DFT results

When ZrWN2 (#174) is calculated with MACE-MPA-0 (machine-learned potential), the elastic constant C11 is 238.5 GPa, the elastic constant C12 is 279.9 GPa, the elastic constant C13 is 168.8 GPa, the elastic constant C33 is 385.7 GPa and the elastic constant C44 is 84.60 GPa.

We ran PET-OMat-S (machine-learned potential) on Na2ZnSnCl6 (#146) and found that its elastic constant C11 is 27.68 GPa, its elastic constant C12 is 22.61 GPa, its elastic constant C13 is 10.72 GPa, its elastic constant C33 is 20.29 GPa and its elastic constant C44 is -12.60 GPa.

We ran EAM (force field) on Ni7Co (R-3m) and found that its elastic constant C11 is 193.2 GPa, its elastic constant C12 is 82.02 GPa, its elastic constant C13 is 38.93 GPa, its elastic constant C33 is 236.6 GPa and its elastic constant C44 is 12.21 GPa.

When Ba2MgSb2 (#164) is calculated with r²SCAN (remark: doubtful: the cell is unstable against strain in DFT), the elastic constant C11 is 24.56 GPa, the elastic constant C12 is 39.50 GPa, the elastic constant C13 is 13.39 GPa, the elastic constant C33 is 54.86 GPa and the elastic constant C44 is 13.12 GPa.

We ran PET-OMat-S (machine-learned potential) on PbMg4Se2Te3 (I-4m2) and found that its elastic constant C11 is 51.32 GPa, its elastic constant C12 is 21.32 GPa, its elastic constant C13 is 30.60 GPa, its elastic constant C33 is 46.07 GPa and its elastic constant C44 is -57.25 GPa.

When MgCdSnPbS4 (#82) is calculated with PET-OMat-S (machine-learned potential), the elastic constant C11 is 46.25 GPa, the elastic constant C12 is 37.77 GPa, the elastic constant C13 is 40.14 GPa, the elastic constant C33 is 54.24 GPa and the elastic constant C44 is -27.01 GPa.

When Y3C2 (#166) is calculated with MACE-MPA-0 (machine-learned potential), the elastic constant C11 is 149.7 GPa, the elastic constant C12 is 52.89 GPa, the elastic constant C13 is 12.24 GPa, the elastic constant C33 is 124.0 GPa and the elastic constant C44 is -1.10 GPa.

When Ti3MoCu4 (#166) is calculated with MACE-MPA-0 (machine-learned potential), the elastic constant C11 is 220.5 GPa, the elastic constant C12 is 126.9 GPa, the elastic constant C13 is 74.47 GPa, the elastic constant C33 is 259.3 GPa and the elastic constant C44 is 18.36 GPa.